First-principles data

| formula | space group | method | result |
|---|---|---|---|
| Sr$_2$Pt$_3$Zn intermetallic | P6$_3$/mmc, hexagonal | r2SCAN meta-GGA | mean Bader atomic volume of strontium 17.0 Å^3; mean Bader atomic volume of platinum 23.8 Å^3; mean Bader atomic volume of zinc 14.4 Å^3 |
| Ag$_2$V$_3$PoS$_6$ | P-62m, hexagonal | r2SCAN meta-GGA | mean Bader atomic volume of silver 20.8 Å^3; mean Bader atomic volume of vanadium 9.1 Å^3; mean Bader atomic volume of polonium 30.4 Å^3; mean Bader atomic volume of sulfur 20.3 Å^3 |
| delafossite CuAlO2 | R-3m | r2SCAN meta-GGA | mean Bader atomic volume of copper 13.1 Å^3; mean Bader atomic volume of aluminum 3.1 Å^3; mean Bader atomic volume of oxygen 11.7 Å^3 |
| Hg$_7$InS$_6$Cl$_5$ | P-1, triclinic | r2SCAN+rVV10 | mean Bader atomic volume of mercury 24.0 Å^3; mean Bader atomic volume of indium 14.3 Å^3; mean Bader atomic volume of sulfur 25.1 Å^3; mean Bader atomic volume of chlorine 28.8 Å^3 |
| In$_4$Se$_3$S$_2$ | C2/m, monoclinic | r2SCAN+rVV10 | mean Bader atomic volume of indium 17.9 Å^3; mean Bader atomic volume of selenium 29.6 Å^3; mean Bader atomic volume of sulfur 29.4 Å^3 |
| Sr$_2$NiPt$_3$Sn$_4$ intermetallic | P-4m2, tetragonal | r2SCAN meta-GGA | mean Bader atomic volume of strontium 19.1 Å^3; mean Bader atomic volume of nickel 17.9 Å^3; mean Bader atomic volume of platinum 27.7 Å^3; mean Bader atomic volume of tin 21.9 Å^3 |
| Tl$_3$Bi$_2$AsTe$_6$ | C2/m, monoclinic | r2SCAN+rVV10 | mean Bader atomic volume of thallium 31.3 Å^3; mean Bader atomic volume of bismuth 27.0 Å^3; mean Bader atomic volume of arsenic 20.9 Å^3; mean Bader atomic volume of tellurium 38.2 Å^3 |
| LaPd2Zn | R-3m | r2SCAN meta-GGA | mean Bader atomic volume of lanthanum 22.2 Å^3; mean Bader atomic volume of palladium 22.2 Å^3; mean Bader atomic volume of zinc 15.3 Å^3 |
| Sr$_4$Au$_5$Ge$_2$ (strontium gold germanide) | P2/m, monoclinic | r2SCAN meta-GGA | mean Bader atomic volume of strontium 19.2 Å^3; mean Bader atomic volume of gold 31.1 Å^3; mean Bader atomic volume of germanium 25.8 Å^3 |
| LaNiCu$_2$ intermetallic | R3m, rhombohedral | r2SCAN meta-GGA | mean Bader atomic volume of lanthanum 23.1 Å^3; mean Bader atomic volume of nickel 16.4 Å^3; mean Bader atomic volume of copper 16.1 Å^3 |
| Mg6GaAl2 | C2/c | r2SCAN meta-GGA | mean Bader atomic volume of magnesium 11.7 Å^3; mean Bader atomic volume of gallium 46.1 Å^3; mean Bader atomic volume of aluminum 34.2 Å^3 |
| InSn$_3$Se$_6$ (indium tin selenide) | P2$_1$/m, monoclinic | r2SCAN+rVV10 | mean Bader atomic volume of indium 18.8 Å^3; mean Bader atomic volume of tin 22.0 Å^3; mean Bader atomic volume of selenium 30.8 Å^3 |
| Ba$_4$PSe$_2$Br | P2/m, monoclinic | r2SCAN+rVV10 | mean Bader atomic volume of barium 29.0 Å^3; mean Bader atomic volume of phosphorus 45.2 Å^3; mean Bader atomic volume of selenium 43.9 Å^3; mean Bader atomic volume of bromine 40.3 Å^3 |
| Tl$_3$YPu$_2$Te$_6$ (thallium yttrium plutonium telluride) | C2/m, monoclinic | r2SCAN+rVV10 | mean Bader atomic volume of thallium 32.3 Å^3; mean Bader atomic volume of yttrium 16.7 Å^3; mean Bader atomic volume of plutonium 23.5 Å^3; mean Bader atomic volume of tellurium 43.4 Å^3 |
| Na$_5$Au$_3$ intermetallic | I4/mcm, tetragonal | r2SCAN meta-GGA | mean Bader atomic volume of sodium 10.2 Å^3; mean Bader atomic volume of gold 44.4 Å^3 |
| MgZr$_5$Ru$_6$ intermetallic | Immm, orthorhombic | r2SCAN meta-GGA | mean Bader atomic volume of magnesium 5.3 Å^3; mean Bader atomic volume of zirconium 12.9 Å^3; mean Bader atomic volume of ruthenium 22.1 Å^3 |
| Sr$_2$BiTe (strontium bismuth telluride) | Cmcm, orthorhombic | r2SCAN+rVV10 | mean Bader atomic volume of strontium 21.3 Å^3; mean Bader atomic volume of bismuth 50.5 Å^3; mean Bader atomic volume of tellurium 53.9 Å^3 |
| CsMn$_2$PdBr$_8$ (cesium manganese palladium bromide) | P-1, triclinic | r2SCAN+U+rVV10 | mean Bader atomic volume of cesium 37.2 Å^3; mean Bader atomic volume of manganese 14.9 Å^3; mean Bader atomic volume of palladium 15.5 Å^3; mean Bader atomic volume of bromine 34.6 Å^3 |
| EuNi$_9$Ge$_4$ (europium nickel germanide) | I4/mcm, tetragonal | r2SCAN meta-GGA | mean Bader atomic volume of europium 18.0 Å^3; mean Bader atomic volume of nickel 11.9 Å^3; mean Bader atomic volume of germanium 14.2 Å^3 |
| Y$_2$Ag$_3$ScS$_6$ (yttrium silver scandium sulfide) | C2/m, monoclinic | r2SCAN meta-GGA | mean Bader atomic volume of silver 21.6 Å^3; mean Bader atomic volume of yttrium 14.2 Å^3; mean Bader atomic volume of scandium 10.4 Å^3; mean Bader atomic volume of sulfur 26.9 Å^3 |
| VRh$_3$Pt$_{12}$ intermetallic | P4/mmm, tetragonal | r2SCAN meta-GGA | mean Bader atomic volume of vanadium 9.0 Å^3; mean Bader atomic volume of rhodium 13.5 Å^3; mean Bader atomic volume of platinum 15.7 Å^3 |
| Mg$_3$Ni$_2$Ge (magnesium nickel germanide) | Fd-3m, cubic | r2SCAN meta-GGA | mean Bader atomic volume of magnesium 7.1 Å^3; mean Bader atomic volume of nickel 25.8 Å^3; mean Bader atomic volume of germanium 19.1 Å^3 |
| FePd3Pt12 | P4/mmm | r2SCAN meta-GGA | mean Bader atomic volume of iron 9.3 Å^3; mean Bader atomic volume of palladium 13.5 Å^3; mean Bader atomic volume of platinum 15.9 Å^3 |
| Na$_5$UO$_5$ (sodium uranium oxide) | C2/m, monoclinic | r2SCAN+U | mean Bader atomic volume of sodium 8.9 Å^3; mean Bader atomic volume of uranium 15.8 Å^3; mean Bader atomic volume of oxygen 18.5 Å^3 |
| Ta$_2$Nb$_2$C$_3$ (tantalum niobium carbide) | C2/m, monoclinic | r2SCAN meta-GGA | mean Bader atomic volume of tantalum 12.7 Å^3; mean Bader atomic volume of niobium 14.0 Å^3; mean Bader atomic volume of carbon 11.3 Å^3 |
| C$_{16}$H$_{18}$Cl$_2$N$_2$O$_{10}$Pd | P-1, triclinic | r2SCAN+rVV10 | mean Bader atomic volume of nitrogen 11.8 Å^3; mean Bader atomic volume of hydrogen 4.8 Å^3; mean Bader atomic volume of palladium 18.8 Å^3; mean Bader atomic volume of carbon 8.3 Å^3; mean Bader atomic volume of oxygen 17.1 Å^3; mean Bader atomic volume of chlorine 30.8 Å^3 |
| La2YSnC | P4/mmm | r2SCAN meta-GGA | mean Bader atomic volume of lanthanum 24.4 Å^3; mean Bader atomic volume of yttrium 18.7 Å^3; mean Bader atomic volume of tin 48.2 Å^3; mean Bader atomic volume of carbon 18.8 Å^3 |
| niobia | P1, triclinic | r2SCAN meta-GGA | mean Bader atomic volume of niobium 9.5 Å^3; mean Bader atomic volume of oxygen 15.4 Å^3 |
| Mn$_2$Fe$_3$Cr(PO$_4$)$_6$ | P1, triclinic | r2SCAN+U | mean Bader atomic volume of manganese 10.2 Å^3; mean Bader atomic volume of iron 7.5 Å^3; mean Bader atomic volume of chromium 6.8 Å^3; mean Bader atomic volume of phosphorus 2.8 Å^3; mean Bader atomic volume of oxygen 15.1 Å^3 |
| BiAuTe (bismuth gold telluride) | P3m1, trigonal | r2SCAN+rVV10 | mean Bader atomic volume of bismuth 26.1 Å^3; mean Bader atomic volume of gold 24.2 Å^3; mean Bader atomic volume of tellurium 30.1 Å^3 |
| La$_4$O$_3$N$_2$ | C2/m, monoclinic | r2SCAN meta-GGA | mean Bader atomic volume of lanthanum 21.1 Å^3; mean Bader atomic volume of oxygen 16.8 Å^3; mean Bader atomic volume of nitrogen 19.5 Å^3 |
| AgCoAsO4 | I-4 | r2SCAN+U | mean Bader atomic volume of silver 21.1 Å^3; mean Bader atomic volume of cobalt 11.9 Å^3; mean Bader atomic volume of arsenic 7.5 Å^3; mean Bader atomic volume of oxygen 15.9 Å^3 |